RuIr in #59 by BEEF-vdW (remark: doubtful) -> average Fermi velocity 5.518 10⁵ m/s
Ag3Si in Cmmm by r²SCAN (remark: doubtful) -> average Fermi velocity 9.518 10⁵ m/s
IrPt3 in P4/mmm by HSE (remark: doubtful) -> average Fermi velocity 4.581 10⁵ m/s
ZnAu2Pt in #123, fixed NiAu2Zn cell by HSE (remark: doubtful) -> average Fermi velocity 9.411 10⁵ m/s
InTi2Hf in #123 by GGA-PBEsol (remark: doubtful) -> average Fermi velocity 2.193 10⁵ m/s
ZnCa3 in #221 by r²SCAN-L (remark: doubtful) -> average Fermi velocity 2.864 10⁵ m/s
Al2LaMg in #123 by optPBE-vdW (remark: doubtful) -> average Fermi velocity 5.273 10⁵ m/s
TaRhNi2 in I4/mmm by GGA-PBEsol -> average Fermi velocity 2.232 10⁵ m/s, GH 112.7 GPa, Young's modulus E in the Hill approximation 295.1 GPa, single-crystal elastic constant C11 361.0 GPa, single-crystal elastic constant C12 234.2 GPa, single-crystal elastic constant C13 193.5 GPa
CuLa in #194, fixed LaIr cell by HSE (remark: doubtful) -> average Fermi velocity 3.567 10⁵ m/s
Au3Zn in Pm-3m by HSE (remark: doubtful) -> average Fermi velocity 13.02 10⁵ m/s
alpha-VIr in Cmmm, -1% uniaxial strain along [100] by GGA-PBEsol -> average Fermi velocity 2.762 10⁵ m/s, strain energy 1.099 meV per atom, uniaxial stress σ (positive in tension) -2.881 GPa
TaGe in #63 by GGA-PBEsol (remark: doubtful) -> average Fermi velocity 3.761 10⁵ m/s
α-Ta2C in #164, (11-20) plane strained biaxially by +1.6%, remaining dimensions unchanged by DFT-LDA (remark: doubtful) -> average Fermi velocity 3.803 10⁵ m/s
CaMg3 in #221, fixed Mg3Y cell by DFT-LDA (remark: doubtful) -> average Fermi velocity 6.967 10⁵ m/s
SnGaYAl in #47 by HSE -> average Fermi velocity 7.470 10⁵ m/s
hcp Sn in P63/mmc by GGA-PBEsol (remark: doubtful) -> average Fermi velocity 12.78 10⁵ m/s
PtAgCu in I4mm by GGA-PBEsol (remark: doubtful) -> average Fermi velocity 7.906 10⁵ m/s
InZn2Sr in #216 by DFT-LDA (remark: doubtful) -> average Fermi velocity 10.04 10⁵ m/s
InSc in P4/mmm by HSE (remark: doubtful) -> average Fermi velocity 3.967 10⁵ m/s
ZnAgCu2 in #123 by HSE (remark: doubtful) -> average Fermi velocity 12.23 10⁵ m/s
CaBa3 in #123, fixed Ba3Sr cell by TPSS -> average Fermi velocity 1.943 10⁵ m/s
GaYCaSi in #38 by GGA-PBEsol (remark: doubtful) -> average Fermi velocity 2.781 10⁵ m/s
ZnAgAl in #187 by HSE (remark: doubtful) -> average Fermi velocity 10.28 10⁵ m/s
AlPd2Mg in #225 by WC (remark: doubtful) -> average Fermi velocity 9.388 10⁵ m/s
AuNb in #51, fixed NbPt cell by r²SCAN (remark: doubtful) -> average Fermi velocity 4.625 10⁵ m/s
Al2LaSb in #123 by r²SCAN (remark: doubtful) -> average Fermi velocity 6.481 10⁵ m/s
CuIrW2 in #65 by BEEF-vdW (remark: doubtful) -> average Fermi velocity 4.453 10⁵ m/s
CuNiRuTa in #47 by AM05 (remark: doubtful) -> average Fermi velocity 3.550 10⁵ m/s
MoW2Nb in #216 by DFT-LDA -> average Fermi velocity 7.814 10⁵ m/s
CaGe in #63, (001) in-plane biaxial strain of +3% by DFT-LDA (remark: doubtful) -> average Fermi velocity 3.805 10⁵ m/s
In2ZnHf in #123 by r²SCAN (remark: doubtful) -> average Fermi velocity 8.067 10⁵ m/s
SnAgPd2 in #123 by vdW-DF3-opt2 (remark: doubtful) -> average Fermi velocity 6.827 10⁵ m/s